Relaxed structures from a DFT study of F on N's site at the threading mixed (a+c) dislocation in GaN (P63mc)

They can include metastable forms and reference structures, such as a clean host or a free molecule. Learned potentials proposed many of the starting structures, and made any amorphous part.

The defect in the dipole's cell (FGa336N335), relaxed in r2SCAN:
672
Lattice="19.2073 -19.3712 2.4399 18.9034 19.3712 -3.2153 0 0 10.3674" pbc="T T T"
N 21.729 9.211 -1.762
N 17.016 11.966 -1.792
N 23.363 11.991 -1.775
N 20.21 11.974 -1.717
N 15.721 14.808 -1.661
N 18.84 14.756 -1.589
N 21.979 14.758 -1.6
Ga 28.04 7.453 -1.521
Ga 13.73 10.098 -1.489
Ga 26.458 10.164 -1.372
N 20.667 17.539 -1.385
N 17.503 17.569 -1.367
Ga 15.316 7.266 -1.348
Ga 26.612 4.717 -1.154
Ga 24.916 7.425 -1.21
Ga 16.925 10.097 -1.224
Ga 23.314 10.157 -1.168
Ga 15.403 12.923 -1.221
Ga 24.957 12.917 -1.171
Ga 18.558 7.34 -1.122
Ga 21.762 7.386 -1.083
Ga 20.137 10.125 -1.119
Ga 18.621 12.889 -1.069
Ga 21.806 12.905 -1.057
Ga 23.498 4.654 -0.961
Ga 20.328 4.612 -0.922
Ga 17.286 15.686 -0.903
Ga 20.431 15.672 -0.886
Ga 28.57 2.074 -0.834
Ga 22.272 1.873 -0.669
Ga 25.42 1.934 -0.749
Ga 19.12 18.454 -0.662
Ga 35.355 0.97 -0.588
Ga 32.219 1.215 -0.587
Ga 19.12 1.826 -0.643
N 32.551 4.755 -0.391
N 7.085 4.647 -0.267
Ga 12.845 0.543 -0.127
Ga 34.163 3.764 -0.112
N 10.361 4.58 -0.094
Ga 9.886 0.847 0.041
N 8.864 7.4 -0.05
Ga 3.583 0.924 0.077
Ga 6.742 0.919 0.057
N 10.529 10.199 0.126
Ga 16.771 -3.799 0.3
Ga 5.45 3.702 0.278
Ga 8.66 3.671 0.346
N 29.554 4.793 0.251
N 12.126 7.316 0.253
N 13.738 4.398 0.433
N 27.982 7.471 0.417
Ga 7.212 6.476 0.463
N 13.758 10.122 0.491
N 31.972 -4.641 0.616
Ga 11.932 3.579 0.575
N 15.344 7.261 0.625
N 26.413 10.185 0.571
N 12.201 -4.773 0.721
Ga 31.179 4.054 0.716
Ga 10.43 6.418 0.662
N 24.895 7.419 0.735
N 16.94 10.105 0.743
Ga 15.392 -6.59 0.821
N 26.591 4.691 0.787
N 18.573 7.324 0.84
N 20.132 10.13 0.838
N 23.29 10.167 0.781
N 15.415 12.941 0.76
N 24.91 12.949 0.777
N 10.648 -7.439 0.879
Ga 31.455 -6.395 0.914
N 17.122 4.498 0.93
Ga 29.606 6.604 0.868
N 21.763 7.375 0.871
Ga 12.089 9.198 0.913
N 18.607 12.911 0.893
N 21.774 12.929 0.897
N 20.352 4.581 1.037
N 23.51 4.629 0.989
Ga 13.679 6.287 1.05
N 33.537 -1.707 1.087
N 28.632 2.003 1.108
Ga 28.023 9.274 1.053
N 17.222 15.722 1.06
N 20.378 15.709 1.07
N 7.564 -7.387 1.239
Ga 13.841 -4.058 1.179
N 25.46 1.893 1.209
Ga 15.304 9.144 1.244
Ga 13.76 11.969 1.197
Ga 12.279 -6.583 1.329
N 9.237 -4.666 1.271
N 30.291 -0.555 1.331
N 32.235 1.302 1.336
N 15.993 1.646 1.342
N 19.146 1.783 1.315
N 22.303 1.841 1.287
Ga 26.503 6.533 1.296
Ga 24.888 9.249 1.341
N 19.075 18.495 1.292
Ga 33.328 -3.631 1.412
N 35.364 1.018 1.37
Ga 28.187 3.829 1.377
Ga 16.961 6.389 1.422
Ga 18.53 9.189 1.437
Ga 16.975 11.961 1.422
Ga 10.697 -9.24 1.493
N 6.188 -4.607 1.512
N 27.287 -0.803 1.479
Ga 23.371 6.483 1.509
Ga 21.73 9.222 1.469
Ga 20.188 11.969 1.51
Ga 23.361 11.99 1.46
Ga 15.579 14.77 1.54
N 11.202 -1.983 1.563
N 21.038 -0.959 1.621
N 24.181 -0.91 1.557
Ga 15.573 3.521 1.574
Ga 25.12 3.745 1.646
Ga 20.193 6.447 1.552
Ga 18.778 14.735 1.636
Ga 21.946 14.745 1.632
N 29.244 -3.503 1.713
N 8.07 -1.846 1.695
N 14.748 -1.364 1.693
N 17.874 -1.052 1.701
Ga 18.795 3.653 1.734
Ga 21.983 3.702 1.745
Ga 9.174 -6.503 1.781
N 4.92 -1.827 1.785
Ga 35.171 -0.872 1.81
N 12.824 0.575 1.802
N 34.139 3.848 1.821
Ga 20.636 17.516 1.842
Ga 10.837 -3.82 1.85
N 22.962 -3.706 1.886
N 26.112 -3.658 1.876
Ga 32.11 -0.655 1.867
Ga 27.115 1.056 1.918
Ga 17.47 17.533 1.855
N 19.832 -3.748 1.987
N 3.608 0.948 2.032
N 6.767 0.946 2.011
N 9.899 0.889 1.992
Ga 20.778 0.915 2.045
Ga 23.935 0.961 1.988
Ga 30.331 1.387 1.961
N 23.073 -14.722 2.135
N 24.793 -6.462 2.118
Ga 7.786 -3.704 2.146
Ga 28.957 -1.695 2.102
Ga 17.647 0.836 2.087
Ga 33.841 1.991 2.149
N 19.901 -14.724 2.202
N 23.26 -9.23 2.243
N 21.602 -6.492 2.156
N 16.748 -3.882 2.235
Ga 14.645 0.582 2.242
N 5.475 3.726 2.236
N 21.626 -11.984 2.268
N 24.827 -11.967 2.254
N 20.083 -9.255 2.344
N 26.482 -9.198 2.31
N 28.049 -6.41 2.271
Ga 4.669 -3.687 2.281
Ga 22.667 -1.835 2.325
Ga 25.818 -1.777 2.265
N 8.69 3.707 2.309
N 16.775 -14.671 2.389
N 18.468 -11.979 2.428
N 18.459 -6.544 2.351
Ga 19.52 -1.882 2.408
Ga 12.871 -1.392 2.402
Ga 9.712 -0.996 2.393
N 7.233 6.494 2.423
Ga 16.371 -2.036 2.518
Ga 3.375 -0.918 2.521
Ga 6.538 -0.923 2.47
N 11.961 3.606 2.531
N 31.073 3.777 2.534
Ga 19.625 -18.45 2.561
N 16.93 -9.266 2.607
Ga 21.443 -4.626 2.648
Ga 24.589 -4.586 2.592
Ga 27.852 -4.473 2.561
N 10.465 6.44 2.629
Ga 21.481 -15.682 2.74
N 15.328 -11.95 2.744
Ga 11.562 1.709 2.722
Ga 8.391 1.827 2.739
Ga 5.223 1.858 2.731
Ga 23.221 -7.374 2.809
N 15.333 -6.564 2.759
Ga 18.361 -4.688 2.834
Ga 2.058 1.85 2.759
N 29.544 6.55 2.803
Ga 18.34 -15.68 2.853
Ga 20.061 -12.922 2.943
Ga 23.224 -12.905 2.856
Ga 21.69 -10.156 2.926
Ga 24.871 -10.121 2.901
Ga 20.074 -7.416 2.927
Ga 26.431 -7.316 2.857
N 31.412 -6.445 2.867
Ga 32.682 4.693 2.854
N 12.115 9.21 2.886
Ga 28.085 -10.108 3.044
N 13.785 -9.245 3.001
N 13.721 -3.778 2.997
Ga 7.104 4.623 2.955
N 13.735 6.304 3.027
N 27.973 9.247 2.993
Ga 18.546 -10.171 3.108
Ga 10.363 4.542 3.118
Ga 16.934 -12.897 3.175
N 12.202 -11.901 3.187
Ga 16.959 -7.448 3.22
Ga 29.682 -7.29 3.184
N 26.451 6.488 3.239
Ga 8.85 7.39 3.168
N 15.316 9.176 3.213
N 13.717 12.096 3.159
N 12.215 -6.528 3.268
Ga 15.306 -4.726 3.317
N 28.099 3.736 3.317
N 24.861 9.232 3.287
Ga 10.48 10.209 3.347
Ga 15.409 -10.153 3.437
N 10.64 -9.209 3.433
N 33.263 -3.573 3.384
N 16.981 6.381 3.387
N 18.538 9.193 3.398
N 21.723 9.213 3.422
N 16.978 11.994 3.391
N 23.356 11.993 3.409
Ga 31.661 -4.637 3.515
N 15.532 3.525 3.52
Ga 29.686 4.755 3.474
N 20.183 6.427 3.508
N 23.34 6.451 3.459
Ga 12.081 7.311 3.463
N 20.196 11.98 3.467
N 15.556 14.84 3.517
Ga 13.824 -12.818 3.581
N 25.062 3.691 3.591
N 18.791 14.759 3.595
N 21.961 14.759 3.585
Ga 13.838 -7.449 3.662
N 9.112 -6.462 3.724
N 18.759 3.624 3.692
N 21.938 3.661 3.698
Ga 13.763 4.426 3.664
Ga 28.04 7.455 3.66
Ga 13.681 10.174 3.705
N 10.739 -3.736 3.785
N 35.134 -0.836 3.762
N 32.112 -0.627 3.796
Ga 15.301 7.293 3.836
Ga 26.456 10.166 3.811
N 20.661 17.538 3.798
N 17.492 17.573 3.814
Ga 12.267 -10.111 3.86
N 23.883 0.91 3.945
N 27.072 1.003 3.878
N 30.281 1.289 3.9
Ga 12.351 -4.728 3.968
N 17.602 0.793 4.036
N 20.729 0.867 3.998
Ga 26.617 4.715 4.025
Ga 24.915 7.424 3.973
Ga 16.909 10.115 3.962
Ga 23.311 10.157 4.016
Ga 15.363 12.939 3.988
Ga 24.954 12.917 4.013
Ga 10.713 -7.418 4.124
N 7.716 -3.654 4.091
N 28.9 -1.751 4.078
N 33.825 2.063 4.101
Ga 17.077 4.557 4.142
Ga 18.552 7.348 4.061
Ga 21.76 7.388 4.101
Ga 20.13 10.129 4.065
Ga 18.604 12.89 4.122
Ga 21.799 12.905 4.128
N 4.61 -3.646 4.232
N 25.77 -1.831 4.223
N 14.608 0.553 4.175
Ga 23.501 4.652 4.221
N 22.618 -1.885 4.279
Ga 33.491 -1.774 4.302
N 12.819 -1.321 4.337
Ga 28.611 2.069 4.347
Ga 20.327 4.614 4.261
Ga 17.249 15.699 4.285
Ga 20.411 15.673 4.299
N 19.47 -1.937 4.362
N 6.479 -0.876 4.425
N 9.652 -0.944 4.351
Ga 25.436 1.926 4.431
N 19.646 -18.419 4.516
Ga 7.588 -7.386 4.481
Ga 9.265 -4.69 4.516
N 24.564 -4.624 4.549
N 16.369 -2.115 4.467
N 3.322 -0.876 4.475
Ga 19.121 1.829 4.54
Ga 22.278 1.873 4.514
Ga 19.119 18.454 4.524
N 21.393 -4.669 4.598
N 27.812 -4.537 4.582
Ga 30.319 -0.608 4.566
Ga 35.341 0.956 4.582
Ga 32.176 1.212 4.555
Ga 15.973 1.723 4.564
N 21.499 -15.659 4.693
Ga 6.176 -4.621 4.749
Ga 27.303 -0.79 4.688
N 11.5 1.793 4.679
N 2.008 1.89 4.713
N 5.179 1.898 4.686
N 8.351 1.875 4.695
N 18.344 -15.649 4.801
N 23.232 -12.889 4.811
N 23.194 -7.391 4.765
N 26.422 -7.337 4.823
N 18.284 -4.747 4.777
Ga 11.15 -2.07 4.798
Ga 21.02 -0.919 4.848
Ga 24.17 -0.876 4.785
N 32.603 4.809 4.788
N 20.053 -12.907 4.892
N 21.674 -10.155 4.877
N 24.873 -10.119 4.859
N 20.026 -7.437 4.875
Ga 8.038 -1.878 4.923
Ga 14.722 -1.28 4.932
Ga 17.857 -0.989 4.924
N 7.086 4.65 4.917
N 28.105 -10.108 5.012
Ga 29.372 -3.477 4.964
Ga 4.89 -1.849 5.014
N 16.907 -12.873 5.117
N 18.51 -10.171 5.052
Ga 22.952 -3.671 5.109
Ga 26.134 -3.624 5.061
Ga 12.845 0.543 5.056
Ga 34.17 3.76 5.067
N 10.361 4.584 5.09
N 8.867 7.41 5.137
N 16.89 -7.477 5.162
N 29.689 -7.295 5.153
Ga 19.825 -3.707 5.219
Ga 9.886 0.848 5.225
Ga 6.742 0.919 5.241
Ga 18.102 -17.512 5.272
Ga 24.774 -6.429 5.347
N 15.187 -4.817 5.253
N 31.043 -4.393 5.289
Ga 3.582 0.924 5.261
N 10.533 10.235 5.322
Ga 19.955 -14.759 5.437
Ga 23.11 -14.748 5.364
N 15.356 -10.163 5.377
Ga 21.602 -6.463 5.387
N 29.536 4.83 5.416
N 12.125 7.329 5.437
N 13.767 -12.839 5.518
Ga 21.658 -11.992 5.501
Ga 24.838 -11.972 5.479
Ga 23.267 -9.216 5.472
Ga 26.468 -9.184 5.523
Ga 28.005 -6.36 5.459
Ga 16.773 -3.797 5.482
Ga 5.452 3.703 5.462
Ga 8.66 3.673 5.53
Ga 16.857 -14.72 5.63
Ga 20.112 -9.243 5.581
N 13.762 -7.483 5.601
Ga 18.482 -6.512 5.591
N 13.735 4.405 5.615
Ga 7.215 6.48 5.647
N 27.975 7.483 5.601
Ga 18.524 -11.994 5.667
N 13.743 10.172 5.667
N 12.205 -10.138 5.799
Ga 16.982 -9.27 5.848
Ga 11.932 3.581 5.758
Ga 31.195 4.179 5.826
Ga 10.432 6.423 5.845
N 15.337 7.277 5.805
N 26.41 10.189 5.755
N 12.201 -4.772 5.905
N 24.892 7.422 5.918
N 16.936 10.117 5.925
N 15.418 12.971 5.948
Ga 15.405 -11.973 5.982
Ga 15.393 -6.588 6.004
Ga 31.23 -6.238 6.034
N 26.587 4.699 5.967
Ga 29.601 6.631 6.049
N 18.571 7.328 6.023
N 20.129 10.133 6.021
N 23.288 10.168 5.965
N 24.908 12.951 5.961
N 10.647 -7.437 6.063
N 17.12 4.503 6.111
N 21.761 7.377 6.054
Ga 12.094 9.215 6.095
N 18.605 12.915 6.079
N 21.773 12.93 6.08
Ga 13.845 -9.271 6.245
N 20.352 4.583 6.22
N 23.509 4.632 6.171
Ga 13.679 6.293 6.233
Ga 28.021 9.284 6.237
N 17.213 15.732 6.232
N 33.531 -1.632 6.265
N 28.694 2.023 6.308
Ga 13.72 12.061 6.348
N 20.375 15.71 6.25
Ga 12.276 -11.932 6.429
N 7.561 -7.386 6.423
Ga 13.841 -4.057 6.362
N 30.375 -0.923 6.417
N 25.467 1.904 6.387
Ga 15.293 9.168 6.42
Ga 12.278 -6.583 6.512
N 9.234 -4.665 6.455
N 35.367 1.029 6.543
N 32.199 1.294 6.511
N 15.994 1.647 6.525
N 19.147 1.785 6.498
N 22.308 1.842 6.47
Ga 28.185 3.851 6.546
Ga 26.501 6.54 6.48
Ga 24.886 9.251 6.525
N 19.075 18.497 6.477
N 27.271 -0.777 6.636
Ga 16.957 6.396 6.604
Ga 18.526 9.193 6.621
Ga 16.968 11.97 6.612
Ga 23.359 11.991 6.643
Ga 10.696 -9.239 6.675
N 6.181 -4.607 6.696
Ga 33.379 -3.453 6.744
N 11.201 -1.983 6.747
N 24.183 -0.907 6.739
Ga 20.191 6.45 6.735
Ga 23.369 6.485 6.692
Ga 21.728 9.224 6.653
Ga 20.186 11.971 6.695
N 21.039 -0.956 6.803
Ga 15.576 3.522 6.759
Ga 25.119 3.753 6.828
Ga 18.771 14.742 6.822
Ga 21.944 14.746 6.815
Ga 15.561 14.782 6.764
N 8.068 -1.846 6.879
N 14.748 -1.362 6.877
N 17.875 -1.051 6.884
Ga 18.795 3.655 6.916
Ga 21.983 3.704 6.928
Ga 9.172 -6.502 6.965
Ga 10.836 -3.82 7.034
N 26.099 -3.654 7.034
F 28.887 -3.407 6.964
N 4.917 -1.828 6.969
Ga 35.186 -0.841 7
N 12.824 0.574 6.986
N 34.129 3.834 7.003
Ga 17.47 17.535 7.042
Ga 20.636 17.516 7.026
N 22.955 -3.699 7.063
Ga 32.061 -0.617 7.085
Ga 27.126 1.098 7.087
N 18.05 -17.466 7.225
N 19.832 -3.745 7.169
N 3.607 0.947 7.215
N 6.766 0.946 7.194
N 9.899 0.888 7.176
Ga 20.78 0.918 7.228
Ga 23.941 0.966 7.171
N 23.074 -14.722 7.319
N 21.604 -6.489 7.34
N 24.796 -6.456 7.309
Ga 7.782 -3.704 7.33
Ga 17.648 0.837 7.27
Ga 30.47 1.834 7.27
Ga 33.843 1.975 7.319
N 19.901 -14.726 7.386
N 24.829 -11.966 7.437
N 23.262 -9.228 7.426
N 28.045 -6.388 7.432
N 16.75 -3.88 7.418
Ga 28.913 -1.41 7.375
Ga 14.645 0.583 7.426
N 5.475 3.726 7.419
N 21.628 -11.984 7.452
N 20.086 -9.253 7.528
N 26.486 -9.2 7.488
N 18.462 -6.54 7.534
Ga 4.66 -3.688 7.465
Ga 22.663 -1.828 7.509
Ga 25.807 -1.764 7.451
N 8.689 3.706 7.492
N 16.781 -14.671 7.574
N 18.472 -11.977 7.612
Ga 19.52 -1.879 7.591
Ga 12.872 -1.393 7.585
Ga 9.711 -0.997 7.576
N 31.04 3.767 7.641
N 7.236 6.497 7.607
Ga 19.621 -18.452 7.743
Ga 16.371 -2.034 7.701
Ga 3.372 -0.918 7.705
Ga 6.536 -0.924 7.653
N 11.961 3.602 7.714
N 16.937 -9.258 7.79
Ga 21.438 -4.624 7.832
Ga 24.553 -4.579 7.776
N 10.465 6.434 7.812
Ga 21.482 -15.683 7.924
N 15.346 -11.93 7.925
N 15.335 -6.561 7.942
Ga 27.572 -4.601 7.885
Ga 11.562 1.707 7.905
Ga 2.057 1.85 7.943
Ga 8.39 1.826 7.923
Ga 5.223 1.857 7.914
Ga 18.341 -15.684 8.035
Ga 23.225 -12.905 8.04
Ga 23.221 -7.374 7.996
Ga 26.431 -7.341 8.045
N 31.401 -6.237 8.017
Ga 18.361 -4.686 8.018
Ga 32.679 4.658 8.047
N 29.546 6.541 7.987
Ga 20.063 -12.923 8.127
Ga 21.692 -10.156 8.11
Ga 24.872 -10.123 8.086
Ga 20.075 -7.415 8.112
Ga 7.104 4.623 8.138
N 12.129 9.188 8.068
Ga 28.096 -10.095 8.234
N 13.789 -9.24 8.185
N 13.721 -3.776 8.179
N 13.739 6.292 8.211
N 27.976 9.245 8.177
Ga 18.548 -10.17 8.292
Ga 10.362 4.538 8.301
N 13.833 11.941 8.317
Ga 16.939 -12.897 8.358
N 12.21 -11.891 8.372
Ga 16.962 -7.442 8.404
Ga 29.752 -7.226 8.374
N 26.451 6.489 8.423
Ga 8.855 7.392 8.351
N 15.353 9.125 8.391
N 12.216 -6.525 8.451
Ga 15.307 -4.723 8.5
N 28.093 3.746 8.49
N 24.863 9.232 8.471
Ga 10.505 10.212 8.521
Ga 15.417 -10.14 8.622
N 10.64 -9.204 8.616
N 33.239 -3.512 8.625
N 16.994 6.364 8.569
N 23.341 6.452 8.642
Ga 12.082 7.296 8.645
N 18.552 9.181 8.581
N 15.534 3.519 8.705
Ga 29.673 4.762 8.687
N 20.188 6.423 8.691
Ga 13.848 -12.78 8.769
Ga 13.839 -7.445 8.845
N 25.057 3.697 8.774
Ga 13.763 4.417 8.847
N 9.112 -6.46 8.908
N 35.144 -0.81 8.949
N 18.762 3.619 8.875
N 21.937 3.66 8.881
Ga 12.269 -10.101 9.043
N 10.739 -3.735 8.968
N 32.094 -0.597 9.017
N 27.041 1.018 9.042
N 23.873 0.912 9.126
N 30.295 1.362 9.118
Ga 12.352 -4.725 9.151
Ga 31.469 -4.348 9.163
N 17.6 0.791 9.22
N 20.725 0.865 9.181
Ga 10.714 -7.414 9.308
N 7.715 -3.653 9.274
N 28.851 -1.642 9.252
N 33.841 2.069 9.27
Ga 17.083 4.548 9.327
N 4.608 -3.646 9.414
N 25.752 -1.827 9.401
N 14.607 0.551 9.358
N 19.465 -1.939 9.545
N 22.608 -1.886 9.462
Ga 33.504 -1.728 9.508
N 12.818 -1.322 9.52
N 9.652 -0.944 9.535
N 6.478 -0.876 9.608
N 19.643 -18.419 9.699
Ga 7.587 -7.383 9.665
Ga 9.265 -4.689 9.699
N 24.543 -4.62 9.731
N 16.367 -2.117 9.651
N 3.322 -0.875 9.658
Ga 15.972 1.721 9.749
N 21.385 -4.671 9.781
N 27.71 -4.554 9.771
Ga 30.296 -0.549 9.78
N 21.497 -15.659 9.877
N 23.199 -7.392 9.949
Ga 6.175 -4.62 9.933
Ga 27.26 -0.76 9.91
N 11.499 1.791 9.863
N 2.01 1.891 9.896
N 5.179 1.898 9.869
N 8.351 1.874 9.879
N 18.342 -15.647 9.984
N 23.232 -12.889 9.994
N 24.878 -10.119 10.043
N 26.443 -7.343 10.008
N 18.279 -4.75 9.961
Ga 11.149 -2.07 9.981
Ga 21.014 -0.919 10.033
Ga 24.155 -0.873 9.972
N 20.052 -12.907 10.076
N 21.675 -10.155 10.061
N 20.026 -7.44 10.058
Ga 29.351 -3.501 10.127
Ga 8.038 -1.878 10.106
Ga 14.721 -1.282 10.115
Ga 17.854 -0.991 10.108
N 18.508 -10.174 10.236
N 28.118 -10.1 10.199
Ga 4.89 -1.849 10.198
N 16.901 -12.879 10.3
N 16.888 -7.482 10.346
N 29.77 -7.257 10.349
Ga 22.939 -3.672 10.301
Ga 26.091 -3.608 10.301
N 15.185 -4.819 10.437
Ga 19.82 -3.709 10.405
Ga 18.105 -17.507 10.456
Ga 23.109 -14.748 10.548
Ga 24.784 -6.428 10.527
Ga 19.954 -14.758 10.621
N 15.351 -10.176 10.563
Ga 21.603 -6.465 10.571
N 13.753 -12.871 10.709
Ga 21.657 -11.993 10.685
Ga 24.839 -11.972 10.663
Ga 23.269 -9.216 10.656
Ga 26.474 -9.186 10.716
Ga 28.035 -6.37 10.676
Ga 16.85 -14.725 10.813
Ga 20.11 -9.246 10.765
N 13.762 -7.486 10.785
Ga 18.481 -6.515 10.776
Ga 18.519 -11.998 10.851
N 12.205 -10.143 10.982
Ga 16.978 -9.276 11.033
Ga 15.396 -11.987 11.171
Ga 13.844 -9.274 11.43
Ga 12.274 -11.935 11.617
N 18.058 -17.459 12.409
